Computed values

Formula & Symmetry & System & Functional & Result \\
\hline
CdScO(AsO$_{4}$) & C2/c & - & DFT-r2SCAN & avg. Bader vol. (Cd) 15.8 Å³; avg. Bader vol. (Sc) 8.4 Å³; avg. Bader vol. (As) 7.7 Å³; avg. Bader vol. (O) 14.6 Å³ \\
Mg3IrPd2In3 & P-62m & 193Ir Mössbauer spectrum & DFT-r2SCAN & δ$_{IS}$ (Ir, rel. to Ir metal) -0.53 mm/s \\
Pb$_{3}$SI$_{3}$Br & P2$_{1}$/m & - & r2SCAN+rVV10 & bulk modulus B 23 GPa \\
SrGeSe$_{2}$ & C2/c & - & r2SCAN+rVV10 & pressure derivative of the band gap -85.6 meV/GPa; theoretical volumetric deformation potential of the energy gap 3.02 eV; theoretical logarithmic volume derivative of the minimum direct bandgap 3.17 eV; hydrostatic bulk modulus 35.3 GPa \\
CsSbF$_{4}$ & Pbam & - & DFT-r2SCAN & effective mass of electrons 2.40 m0 \\
Zr$_{2}$Ni & Pnma & - & DFT-r2SCAN & worst-axis resistivity scaling figure of merit ρ$_{0}$ × λ 29.1 ×10⁻¹⁶ Ω m² \\
AgHf2(PO4)3 & R-3c & - & DFT-r2SCAN & principal EFG component V$_{zz}$ at the Ag site -3.90 ×10²¹ V/m²; (V$_{xx}$ − V$_{yy}$)/V$_{zz}$ at the Ag site 0.00; principal EFG component V$_{zz}$ at the Hf site -1.64 ×10²¹ V/m²; (V$_{xx}$ − V$_{yy}$)/V$_{zz}$ at the Hf site 0.00; Hf NQCC (absolute value) 133 MHz; highest ν$_{NQR}$(Hf) 28.6 MHz \\
CsVP2O7 & P21/c & - & r2SCAN+U & net magnetization 0.15 T \\
InIrBr$_{6}$ & C2 & - & r2SCAN+rVV10 & hole DOS mass m$_{dh}$ 4.5 m0; VB effective density of states at room temperature 2.4e+20 per cm³; E(VB) − E(VB−1) 0.17 eV \\
LiAgZnF$_{6}$ & P4$_{2}$nm & - & r2SCAN shifted to the HSE06 gap & refractive index n (λ → ∞) 1.89; optical permittivity ε$_{opt}$ 3.55; refractive index at 589 nm 2.08; double refraction at long wavelengths 0.008; 589 nm birefringence 0.095; ν$_{d}$ 3.6 \\
PtCu$_{2}$Au$_{3}$ & C2/m & - & DFT-r2SCAN & interband part of Im ε(ω) at a photon energy of 3 eV 9.5; interband part of Im ε(ω) at a photon energy of 5 eV 5.5 \\
Ni6Pd2N & Fm-3m & - & DFT-r2SCAN & net magnetic moment μ 0.50 μ_B/atom \\
Cu$_{2}$CdSiTe$_{2}$Se$_{2}$ & Fmm2 & - & DFT-r2SCAN & bandgap (r2SCAN, SOC not included) 0.60 eV \\
SrAg$_{2}$BS$_{4}$ & I$\bar{4}$2m & - & DFT-r2SCAN & interband part of Im ε(ω) at a photon energy of 3 eV 0.44; interband part of Im ε(ω) at a photon energy of 5 eV 5.6 \\
PaVO$_{5}$ & C2/c & - & DFT-r2SCAN & effective electron mass at 5° to the a* axis 2.2 m0; electron effective mass in a direction tilted 5 degrees from the c axis 9.1 m0; electron effective mass along the b axis 13 m0 \\
Cs$_{8}$Bi$_{2}$S & Immm & - & r2SCAN+rVV10 & avg. Bader charge (Cs) 0.65 e; avg. Bader charge (Bi) -1.83 e; avg. Bader charge (S) -1.51 e \\